Q: What does hybrid DFT (HSE06) give for Li3FeF6 (space group P-31m) (remark: doubtful)?
A: The computed widest DOS gap near the Fermi level EF is 4.939 eV.

Q: What does r2SCAN+rVV10 give for Fe substituting for Ni in NiTeSe (space group P3m1) (1 in 9)?
A: The density of states within about 0.4 eV of the Fermi energy is 0.484 states/eV per atom, the spin polarization around the Fermi energy is -3.52 % and the maximum site-projected spin moment is 2.654 μ_B.

Experiment gives NaCl (Fm-3m) a shear modulus of 14.5 GPa (rock salt, 300 K, Hill average of measured single-crystal elastic constants, Brillouin scattering), a Young's modulus of 39.96 GPa, a C11 of 48.7 GPa (single crystal, 298 K, adiabatic), a C12 of 12.3 GPa (rock-salt, single crystal, 293 K), a C44 of 12.6 GPa (single crystal, 298 K, adiabatic) and a Poisson's ratio of 0.252 (halite).
Task: estimate the PBEsol+D3(BJ) result for halite (NaCl).
Answer: VRH shear modulus G 17.89 GPa, isotropic Young's modulus in the Voigt–Reuss–Hill (VRH) scheme 44.86 GPa, elastic stiffness constant C11 71.14 GPa, elastic stiffness constant C12 9.97 GPa, elastic stiffness constant C44 12.30 GPa and ν_VRH 0.254

Task: estimate the DFT (PBEsol) result for the (100) Sn2Cu2La surface (space group No. 129) (film thickness 6.7 Å).
Answer: average nearest-neighbor distance 2.715 Å, slab thickness between the outermost nuclei 4.965 Å and minimum atomic pair distance r_min 2.517 Å

Q: What does PET-OMat-S (machine-learned potential) give for a neutral nitrogen monovacancy (next to 2 In and 4 Sc) in ordered Sc0.8In0.2N (space group No. 12) (30 atoms per supercell, pure elements as reference)?
A: The formation energy is 2.3 eV.

Task: estimate the PBE+D3(BJ) result for a sheet of beta-HfNBr (number of layers: 2).
Answer: cleaving energy 0.3 J m⁻²

Q: What does DFT-LDA give for a neutral lithium interstitial defect in ordered W0.75Mo0.25S2 (space group No. 25) (24 atoms per supercell, pure elements as reference) (remark: doubtful: it includes the strain energy of another functional's geometry)?
A: The formation energy is -0.5 eV.

Task: estimate the DFT (PBE) result for Ti5Ge3 (space group P63/mcm).
Answer: density of states within about 0.4 eV of the Fermi energy 0.707 states/eV per atom

Task: estimate the PBE0@PBE result for the (0001) surface of β-Si3N4 (space group P63/m) (7.3 Å film).
Answer: IP 7.1 eV

Q: What does RPBE+D3 give for Li4Mg2AuGa (space group R3m)?
A: The density of states within about 0.2 eV of the Fermi energy is 0.316 states/eV per atom.

Task: estimate the DFT (PBEsol) result for a zirconium-on-thorium substitution in Cr2ThSi2 (space group No. 139) (1 out of 5).
Answer: energy of substitution 0.4 eV

Task: estimate the DFT (PBEsol) result for the (0001) β-Ge3N4 surface (film thickness 4.6 Å).
Answer: IP 6.1 eV